DFT results

RuWO4 (space group #113), (001)-oriented surface, film thickness 17.0 Å; GGA-PBEsol; ionization energy: 5.32 eV
Al3PAs2 (space group #119), (100)-oriented surface, film thickness 9.9 Å; r2SCAN meta-GGA; ionization energy: 5.70 eV
AlGaP2 (space group #31), (100)-oriented surface, film thickness 5.8 Å; GGA-PBEsol; ionization energy: 5.71 eV
cadmium(II) oxide (CdO), film, in (001) orientation,, thickness ~12 Å, Sr replacing the outermost Cd atoms; revPBE+D3(BJ); ionization energy: 2.81 eV
zirconium titanate (ZrTiO4) (space group #119), (100)-oriented surface, film thickness 5.8 Å; GGA-PBE; ionization energy: 6.66 eV
zinc-blende boron nitride, (110)-oriented surface, film thickness 5.1 Å; GGA-PBEsol; ionization energy: 6.52 eV
InSb2S4Cl (space group #12), free-standing 2D crystal, 1-layer-thick film; r²SCAN+D3(BJ); ionization energy: 6.21 eV
ZnMgO2 (space group #166), (10-10)-oriented surface, film thickness 4.3 Å; GGA-PBEsol; ionization energy: 4.10 eV
AlIn4P3Sb2 (space group #160), (11-20)-oriented surface, film thickness 4.3 Å; DFT-LDA; ionization energy: 5.40 eV
In2ScAlAs4 (space group P3m1), (11-20) surface, 8.4 Å film; GGA-PBEsol; ionization energy: 5.21 eV
strontium chloride (SrCl2), film, in (010) orientation,, thickness ~13 Å, F replacing the outermost Cl atoms; GGA-PBEsol; ionization energy: 6.46 eV
corundum-type indium(III) oxide, (0001)-oriented surface, film thickness 9.7 Å; GGA-PBEsol; ionization energy: 6.58 eV [observed: In2O3 (Ia-3): ionisation energy = 8.15 eV]